Simulation summary

transition-state theory on r2SCAN+rVV10 predicts that HfCl4 adsorbed on a full inhibitor layer of 1,3-diisopropylimidazol-2-ylidene (bound by IiPr → C9H15N2* + ½ H2; 1.3 per nm²) on bare (110) face of tungsten (supercell area 1.48 nm², p_gas = 10 Pa) (remark: not checked against measurements; with estimated vibrations) has a lg θeq for molecular adsorption at 250 °C, with no reactions considered of 0.0.
transition-state theory on optB88-vdW//r2SCAN+rVV10 gives bis(ethylcyclopentadienyl)ruthenium adsorbed on a full inhibitor layer of 2,2,6,6-tetramethyl-3,5-heptanedione (enol) (bound by Hthd + NH2* → C11H19O2* + NH3; 1.7 per nm²), less one molecule per cell, on a-Si3N4 with 4.3 NH2/nm² and 4.3 NH/nm² (supercell area 1.16 nm², p_gas = 10 Pa) (remark: not checked against measurements; crowded by its periodic images; one patch of a glass that a learned potential made; the reference layer relaxed to a lower form; the slab has a lower form; with estimated vibrations) a lg θeq for molecular adsorption at 250 °C, with no reactions considered of -2.2.
transition-state theory on r2SCAN+rVV10 gives bis(ethylcyclopentadienyl)ruthenium adsorbed on a full inhibitor layer of trimethylamine (bound by NMe3 → C3H8N* + ½ H2; 3.2 per nm²), less one molecule per cell, on bare Ru(0001) (1.57 nm² cell, gas at 10 Pa) (remark: not checked against measurements; with estimated vibrations) a lg θeq for molecular adsorption at 250 °C, with no reactions considered of -5.7.
transition-state theory on r2SCAN+rVV10 predicts that bis(ethylcyclopentadienyl)ruthenium adsorbed on a full inhibitor layer of 1,2,4-triazole (bound by triazole + OH* → C2H2N3* + H2O; 3.4 per nm²), less one molecule per cell, on amorphous SiO2 film surface with an areal OH density of 4.1/nm² (supercell area 1.45 nm², p_gas = 10 Pa) (remark: not checked against measurements; one patch of a glass that a learned potential made; the slab has a lower form; with estimated vibrations) has a lg θeq for molecular adsorption at 250 °C, with no reactions considered of -6.6.